crystal  space group  case  functional  remark  result  experiment
CaTi2ZrO6  #225  -  SevenNet-l3i5 (machine-learned potential)  -  cell volume per atom 11.7 Å³/atom  -
PbSnSTe  #123  -  PET-OMat-S (machine-learned potential)  -  cell volume per atom 30.3 Å³/atom  -
Hf6VSiC4  #187  -  PET-OMat-S (machine-learned potential)  -  lowest Γ-point phonon frequency excluding acoustic modes (imaginary reported as negative) 42.07 cm⁻¹  -
Sc3AlN4  #123  -  GGA-PBEsol  -  lowest Γ-point phonon frequency excluding acoustic modes (imaginary reported as negative) 98.88 cm⁻¹  -
HfZr4S10  #166  -  MACE-MPA-0 (machine-learned potential)  -  shear modulus (VRH average) 58.76 GPa; VRH Young's modulus 143.5 GPa; C11 272.4 GPa; C12 49.98 GPa; C13 8.90 GPa; C33 141.9 GPa  -
CuGaSi  #131  -  revPBE  doubtful  mean density of states in a window of roughly ±0.4 eV centred on E_F 0.316 states/eV per atom  -
Hf3ZrC4  Cmmm  +1.5% uniaxial strain along [100]  PET-MAD-S 1.6 (machine-learned potential)  -  cell volume per atom 12.8 Å³/atom  -
Ru2Co3Ni3  #115  -  MS2  -  net magnetization 1.19 μB/atom  -
Mg2CrSO8  #38  -  PBE+U  -  cell volume per atom 12.2 Å³/atom  -
stannite Cu2HgGeS4  #121  -  DFT-LDA  -  calculated lowest direct band-gap energy E_dir 0.196 eV  Cu2HgGeS4 (high-temperature orthorhombic, Pmn21): band gap 1.6 eV
Mo2SSe3  #156  -  r2SCAN+rVV10  -  calculated bandgap energy 0.86 eV  -
Cd10SSe9  #8  +4.5% [010]/[100] shear strain  GGA-PBEsol  -  average nearest-neighbor distance 2.606 Å; min. S–1NN distance 2.532 Å; maximum distance from S to its first-shell neighbors 2.568 Å  -